Computed values

[LDA] CuGa2Te4 [I-42m], started as Fmm2: formation energy per atom = -0.21 eV per atom
[SCAN] Ga2NP [Cm] (remark: doubtful: it includes the strain energy of another functional's geometry): formation energy per atom = -0.35 eV per atom
[r2SCAN+SOC] GaBi4Se7 [P-3m1] (remark: doubtful: it includes the strain energy of another functional's geometry): formation energy per atom = -0.30 eV per atom
[HSE06] Rb2InBiI6 [R3]: formation energy per atom = -1.05 eV per atom
[SevenNet-l3i5 (machine-learned potential)] Ce2GaAl4Si [Amm2] (remark: doubtful: it relaxed to a cell whose proportions differ from the given one's by over 8%): formation energy per atom = -0.49 eV per atom
[optPBE-vdW] Hg2Zn3STe4 [R3m] (remark: doubtful: it includes the strain energy of another functional's geometry): formation energy per atom = -0.31 eV per atom
[LDA] ordered GaP0.2As0.8 [Imm2] (remark: doubtful: it includes the strain energy of another functional's geometry): formation energy per atom = -0.33 eV per atom
[rSCAN] CdPbP2 [P-4m2]: formation energy per atom = 0.03 eV per atom
[r2SCAN] Zr2PdNiSi4 [Pm]: formation energy per atom = -0.43 eV per atom
[PBEsol] CdCu3O4 [Pm-3n]: formation energy per atom = -0.72 eV per atom
[optB86b-vdW] RbK4AuAs2 [R-3m] (remark: doubtful: it includes the strain energy of another functional's geometry): formation energy per atom = -0.47 eV per atom
[BLYP] Ge5S2SeTe2 [R-3m] (remark: doubtful: it includes the strain energy of another functional's geometry): formation energy per atom = -0.07 eV per atom
[PBEsol] Pb4ZnSeTe4 [I4/mmm]: formation energy per atom = -0.30 eV per atom
[r2SCAN] SmFeGe [P4/nmm] (remark: doubtful: it includes the strain energy of another functional's geometry): formation energy per atom = -0.27 eV per atom
[r2SCAN+rVV10] CaAg2C2O6 [P-3]: formation energy per atom = -1.55 eV per atom
[MS1] In2Sn3S3Te3 [R3m] (remark: doubtful: it includes the strain energy of another functional's geometry): formation energy per atom = -0.28 eV per atom
[rev-vdW-DF2] HfSnPtSe6 [P3m1]: formation energy per atom = -0.68 eV per atom
[HSE06] B5N2PAs2 [R3m] (remark: doubtful: it includes the strain energy of another functional's geometry): formation energy per atom = -0.06 eV per atom
[r2SCAN] AuSnSb [P4222]: formation energy per atom = 0.04 eV per atom
[vdW-DF-C09] Ta2MoAl7Co [Cm] (remark: doubtful: it includes the strain energy of another functional's geometry): formation energy per atom = -0.22 eV per atom
[RPA@r2SCAN] AlCuS2 [R-3m]: formation energy per atom = -1.02 eV per atom
[r2SCAN] CrPt2Al [P4/mmm]: formation energy per atom = -0.73 eV per atom
[PBEsol] LaYFe2CGe2 [Cm]: formation energy per atom = -0.63 eV per atom
[HSE06] In5Te6 [C2/m]: formation energy per atom = -0.36 eV per atom